- amorphous Al2O3 with 7.2 OH per nm², reaction [C2H5O]* + Ru(tmm)(CO)3 → [C2H5O]Ru(tmm)(CO)2* + CO (Ru(tmm)(CO)3 = tricarbonyl(trimethylenemethane)ruthenium) at a full inhibitor layer of ethanol (bound by EtOH + OH* → C2H5O* + H2O; 5.4 per nm²), less one molecule per cell,, 1.11 nm² cell: HSE06-D3(BJ)//r2SCAN+rVV10 (remark: not checked against measurements; a spectator ligand has slipped on or left its metal; from a constrained structure, not a true saddle; one patch of a glass that a learned potential made; the slab has a lower form; the true top may be higher) saddle-point energy relative to the isolated reactants 1.69 eV, activation barrier from the adsorbed state 2.45 eV